Simulation summary

Crystal & Space group & Case & Functional & Remark & Result \\
\hline
gaseous IrO3⁻ & - & triplet, anion of: iridium trioxide & r²SCAN-D4//ωB97X-D3(BJ) & the singlet is spin-contaminated, so the true gap is probably about twice this & E(singlet) − E(triplet) 0.32 eV \\
the gas-phase dissociative electron attachment e⁻ + tBuSH → CH3C(CH2)(CH3)SH⁻ (as loosely held pieces) + H & - & parent molecule: tert-butanethiol & B2GP-PLYP-D3(BJ)//ωB97X-D3(BJ) & not checked against measurements & thermodynamic energy threshold E$_{thr}$ at 0 K 1.99 eV \\
gaseous Si(O)HMe & - & name: hydrido(methyl)oxosilicon & binary-encounter-Bethe (BEB) theory on Hartree-Fock orbitals with an ωB97M-V threshold & not checked against measurements & Maxwellian EII rate coefficient at kT_e = 2 eV 1.2e-16 m³/s; Maxwellian EII rate coefficient at kT_e = 3 eV 1.1e-15 m³/s; Maxwellian EII rate coefficient at kT_e = 5 eV 8.4e-15 m³/s; Maxwellian EII rate coefficient at kT_e = 10 eV 4.8e-14 m³/s \\
I loss from CH$_{3}$I* to give CH$_{3}$* and I* on Si-terminated C49-TiSi$_{2}$(021) (a axis shortest, b axis longest) & - & - & r²SCAN+rVV10//rev-vdW-DF2 & not checked against measurements & ΔE$_{r}$ (each adsorbed species calculated separately) -2.32 eV \\
gas-phase ion-pair formation e⁻ + GeMe(NMe2) → GeMe⁺ + NMe2⁻ + e⁻ & - & - & CCSD(T)//ωB97X-D3(BJ) & not checked against measurements & thermodynamic energy threshold E$_{thr}$ at 0 K 9.89 eV \\
Si–C bond cleavage by aqueous NH$_{2}$O⁻ in the low-k organosilicate cluster model Si(OH)$_{3}$-CH$_{3}$ & - & 3 additional explicit H₂O, etchant at 1 mol L⁻¹, associative reaction path & PBE0-D3(BJ)/SMD//B3LYP-D4 & this method missed its lab check & relative Gibbs energy of the pre-reactive complex (25 °C, separated reactants as zero) -15.2 kJ/mol; ΔG‡(TS1) vs. separated reactants (Si–O formation, 25 °C) 31.4 kJ/mol; ΔG(INT) vs. separated reactants (adduct, 25 °C) 26.1 kJ/mol; free energy of the second transition state (Si–C bond breaking and hydrogen transfer) relative to the isolated reactants at 25 °C 129.0 kJ/mol; Gibbs free energy change from the separated reactants to the product complex at 25 °C -85.0 kJ/mol \\
Pt$_{3}$Y$_{5}$ & No. 193 & r²SCAN geometry & PBEsol + Boltzmann transport with a constant mean free path & the same calculation in r2SCAN missed its lab check; the mean Hall coefficient's sign depends on the scattering that is assumed; so anisotropic that a polycrystal's value can lie far from the mean & apparent carrier density 1/(e·abs(⟨R$_{H}$⟩)) at 295 K 19.9 ×10²² cm⁻³; carrier Hall mobility normalised to a mean free path of 1 nm at 295 K 0.152 cm² V⁻¹ s⁻¹ \\
Si(100)-(2×1):H with one H on each dimer atom & - & etch step (*Si)2(*SiH)SiH + F2(g) → (*Si)2SiHF + *SiHF (F2 breaking the Si-Si dimer bond; doped with As; As in place of a subsurface Si, two bonds from the site), 1.18 nm² slab cell & HSE06-D3(BJ)//r²SCAN+rVV10 & not checked against measurements & reaction energy with the separated reactants as the zero of energy -7.56 eV \\
quartz (silica) & No. 154 & B replacing Si complexed with B replacing Si (B$_{Si}$–B$_{Si}$), charge -1, C1 symmetry, local vibrational mode: the highest of 3, in a phonon gap & HSE06 at r²SCAN's lattice & its lab check passed, but had no case like this & harmonic vibrational frequency 952 cm-1 \\
C$_{2}$H$_{2}$* → CHC* + H* on Ni/Si-terminated NiSi(111) & - & - & RPBE//rev-vdW-DF2 & not checked against measurements & ΔE$_{r}$ (each adsorbed species calculated separately) 0.82 eV \\
sapphire (alumina) & - & C replacing O (C$_{O}$), charge +3, spin 1/2, about C1 symmetry, nucleus: O with 4 Al at 1.85 to 1.97 Å, 2.52 Å from the atom with the most spin & HSE06 & - & a$_{iso}$(¹⁷O) -15.7 MHz; anisotropic ¹⁷O hyperfine coupling constant b (A∥ = a + 2b) -7.63 MHz; e²qQ/h for ¹⁷O 2.79 MHz; asymmetry parameter η 0.21; local spin population from Voronoi analysis 0.043 electrons; s-orbital spin population in the atom's PAW sphere 0.002 electrons \\
gaseous SiH2(vinyl) & - & name: dihydrido(vinyl)silicon & ωB97M-V without VV10//ωB97X-D3(BJ) & - & electric dipole moment 0.73 D \\
the gas-phase dissociation GaMe2F → GaMe2 + F & - & - & B2GP-PLYP-D3(BJ)//ωB97X-D3(BJ) & not checked against measurements & bond dissociation energy at 0 K 5.83 eV \\
Co at the hcp Ru (21$\bar{3}$1) twin grain boundary & - & Γ = 1/0.93 atoms/nm² & PBEsol & the same calculation in r2SCAN missed its lab check & solute binding energy at the most stable site relative to a substitutional site in bulk Ru, negative if bound -0.50 eV \\
the aqueous equilibrium [Co(H2O)6]²⁺ + C4H4O4²⁻ ⇌ [Co(C4H4O4)(H2O)5] + H2O & - & ligand, in any protonation state: succinate & ωB97M-V/SMD//B3LYP-D4 with no outer waters & this method missed its lab check; the method's mean absolute error on like measurements is 8.1 log units & log10 of the stability constant at 25 °C 13.0; ΔG°_rxn(25 °C) -74.0 kJ/mol \\
N on Sb's site in free-standing monolayer antimonene (buckled honeycomb) & - & - & HSE06 & such values missed their lab check & (+/0) defect level above the top of the valence band -0.48 eV; (+/0) defect level below the bottom of the conduction band 2.28 eV; absolute (+1/0) transition level (vacuum level = 0) -5.72 eV \\